[HSE06 on r2SCAN geometries] a-GaZnO (Ga:Zn = 1:5), Zn atom (bonded to 4 O; 3.99 Å from the defect) at an O vacancy (charge +2; the missing O was bonded to 1 Ga and 3 Zn; nearest metals Zn at 2.3 Å, Zn at 2.4 Å, Zn at 2.5 Å, Ga at 3.1 Å and Zn at 3.4 Å) (remark: such values missed their lab check; a learned potential made the glass; includes a lasting rearrangement of the glass): quadrupole coupling C_Q of ⁶⁷Zn = -16.1 MHz
[LAK on r2SCAN geometries] amorphous In-Ga-Zn oxide (In:Ga:Zn = 2:1:3), Zn atom (bonded to 4 O at 1.90 to 2.06 Å) (the lower in coupling of 2 such), defect-free, quenched sample 5 (remark: such values missed their lab check; a learned potential made the glass): quadrupole coupling C_Q of ⁶⁷Zn = 18.8 MHz
[r2SCAN meta-GGA] amorphous InGaZnO_x (In/Ga/Zn molar ratio 1/1/2), Zn atom (bonded to 4 O; 2.59 Å from the defect) at interstitial H (charge -1; as a hydroxyl; nearest metals Zn at 2.4 Å, Zn at 2.5 Å, Zn at 2.6 Å, Zn at 2.7 Å and In at 2.8 Å) (remark: such values missed their lab check; a learned potential made the glass; it may ionize in a larger cell; metals trap two of the electrons, and in HSE06 such forms are almost never as stable as charge +1): quadrupole coupling C_Q of ⁶⁷Zn = 21.7 MHz, field-gradient asymmetry η = 0.57
[LAK on r2SCAN geometries] amorphous InGaZnO_x (In/Ga/Zn molar ratio 3/2/1), Zn atom (bonded to 4 O at 1.88 to 2.01 Å), defect-free, quenched sample 3 (remark: such values missed their lab check; a learned potential made the glass): quadrupole coupling C_Q of ⁶⁷Zn = -23.4 MHz
[r2SCAN with semicore states] a-GaZnO (Ga:Zn = 1:2), Zn atom (bonded to 4 O at 1.93 to 2.09 Å), defect-free, quenched sample 4 (remark: such values missed their lab check; a learned potential made the glass): quadrupole coupling C_Q of ⁶⁷Zn = 37.7 MHz
[LAK on r2SCAN geometries] amorphous In-Zn oxide (In:Zn = 5:1), Zn atom (bonded to 4 O; 3.48 Å from the defect) at an O vacancy holding one H (charge -1; as H on metal; the missing O was bonded to 3 In; nearest metals In at 1.9 Å, In at 2.0 Å, In at 3.4 Å, In at 3.5 Å and Zn at 3.5 Å) (remark: such values missed their lab check; a learned potential made the glass; it may ionize in a larger cell; metals trap two of the electrons, and in HSE06 such forms are almost never as stable as charge +1): quadrupole coupling C_Q of ⁶⁷Zn = 25.1 MHz
[HSE06 on r2SCAN geometries] a-GaZnO (Ga:Zn = 2:1), Zn atom (neighbours O at 1.93, 1.94, 1.99 and 2.05 Å; nearest metal Zn at 2.68 Å; 2.5 Å from the defect) at interstitial H (charge +1; as a hydroxyl; nearest metals Ga at 2.4 Å, Zn at 2.5 Å, Ga at 2.6 Å, Ga at 3.0 Å and Ga at 3.1 Å) (remark: such values missed their lab check; a learned potential made the glass; the sign means little, as η is near 1): quadrupole coupling C_Q of ⁶⁷Zn = -18.8 MHz, field-gradient asymmetry η = 0.87
[LAK on r2SCAN geometries] amorphous In-Ga-Zn oxide (In:Ga:Zn = 1:1:4), Zn atom (bonded to 4 O; 2.59 Å from the defect) at interstitial H (charge +1; as a hydroxyl; nearest metals Zn at 2.4 Å, Zn at 2.4 Å, Zn at 2.4 Å, Zn at 2.6 Å and In at 2.7 Å) (remark: such values missed their lab check; a learned potential made the glass; includes a lasting rearrangement of the glass): quadrupole coupling C_Q of ⁶⁷Zn = 26.8 MHz
[r2SCAN meta-GGA] a-InZnO (In:Zn = 1:3), Zn atom (bonded to 4 O; 3.71 Å from the defect) at an O vacancy holding one H (charge +1; as H on metal; the missing O was bonded to 4 Zn; nearest metals Zn at 1.9 Å, Zn at 2.0 Å, Zn at 2.1 Å, Zn at 2.7 Å and Zn at 3.4 Å) (remark: such values missed their lab check; a learned potential made the glass): quadrupole coupling C_Q of ⁶⁷Zn = -23.9 MHz, field-gradient asymmetry η = 0.54
[LAK on r2SCAN geometries] a-InGaZnO4 obtained at a quenching rate of 3 K ps⁻¹, Zn atom (bonded to 4 O; 2.47 Å from the defect) at interstitial H (charge -1; as H on metal; nearest metals In at 1.8 Å, Zn at 2.5 Å, Ga at 2.9 Å, In at 3.1 Å and Ga at 3.1 Å) (remark: such values missed their lab check; a learned potential made the glass; usually not the lowest form at this charge; includes a lasting rearrangement of the glass; the sign means little, as η is near 1): quadrupole coupling C_Q of ⁶⁷Zn = 24.0 MHz
[LAK on r2SCAN geometries] a-InZnO (In:Zn = 1:2), Zn atom (bonded to 4 O; 2.92 Å from the defect) at an O vacancy (charge 0; the missing O was bonded to 2 In and 2 Zn; nearest metals In at 1.5 Å, Zn at 1.9 Å, Zn at 2.4 Å, In at 2.5 Å and Zn at 2.9 Å) (remark: such values missed their lab check; a learned potential made the glass; includes a lasting rearrangement of the glass): quadrupole coupling C_Q of ⁶⁷Zn = 21.2 MHz
[LAK on r2SCAN geometries] amorphous InGaZnO_x (In/Ga/Zn molar ratio 1/3/6), Zn atom (bonded to 3 O and 1 H; to 4 O without the defect; 1.72 Å from the defect) at an O vacancy holding two H (charge +2; as one H on metal and a hydroxyl; the missing O was bonded to 1 Ga and 3 Zn; nearest metals Ga at 1.6 Å, Zn at 2.1 Å, Zn at 2.1 Å, Zn at 2.6 Å and In at 3.4 Å) (remark: such values missed their lab check; a learned potential made the glass): quadrupole coupling C_Q of ⁶⁷Zn = -24.0 MHz